DFT results

formula, system, theory, remark, result
4-layer GaSe with AbbA CaaC AbbA BccB stacking, "sites lettered from the bottom, anions in capitals", r2SCAN+rVV10, -, fixed lattice constant (a = a_monolayer) 3.751 Å
a bilayer of α-In2Se3-type In2S3 (fourfold side up) on α-In2Se3-type In2S3 (fourfold side down) sliding from AbBcA BaCcB to AbBcA CbAaC stacking, "under a vertical pressure of 4 GPa, sites lettered from the bottom, anions in capitals", rev-vdW-DF2, "not checked against measurements; a layer's own planes slip at some shifts, so it may keep its form only by symmetry", fixed lattice constant (a = a_monolayer) 3.891 Å; change in the electrostatic potential offset (upper vacuum plateau minus lower) -52.6 mV; switchable 2D sheet polarization (half the size of the change in dipole per area normal to the plane) 0.233 pC/m